Q: What does HSE06 give for Au replacing Zn (AuZn) in CaZnIn₅ (P4/mmm) (1 in 4)?
A: The ΔE_sub is -0.72 eV.

Task: estimate the r²SCAN+rVV10 result for Se replacing P (SeP) in Ti₄N₂PSb (P-6m2) (1 in 4).
Answer: ΔE_sub -0.09 eV

Task: estimate the WC result for Pb replacing Sn (PbSn) (site 2 of 3) in La₄GaSn₃ (Pmm2) (1 in 12) (remark: doubtful: it includes the strain energy of another functional's geometry).
Answer: ΔE_sub 0.47 eV

Task: estimate the r2SCAN result for Ta replacing Nb (TaNb) (site 2 of 5) in Nb₁₄MoIn (P4/mmm) (1 in 28).
Answer: ΔE_sub 0.04 eV

Task: estimate the HSE06 result for Au replacing Rh (AuRh) in Rh₃Co (P6₃/mmc) (1 in 18) (remark: doubtful: it includes the strain energy of another functional's geometry).
Answer: ΔE_sub -0.45 eV

Task: estimate the PET-OMat-S (machine-learned potential) result for Sn replacing Al (SnAl) in ZnAl₂Se₄ (I-42m) (1 in 10).
Answer: ΔE_sub 1.82 eV

Q: What does PET-MAD-S 1.6 (machine-learned potential) give for Cd replacing Si (CdSi) in A15 Nb₃Si (1 in 8)?
A: The ΔE_sub is 2.44 eV.

Q: What does TM give for Ag replacing Pd (AgPd) (site 3 of 4) in Pd₉NiIn₂ (P4/mmm) (1 in 18) (remark: doubtful: it includes the strain energy of another functional's geometry)?
A: The ΔE_sub is 0.34 eV.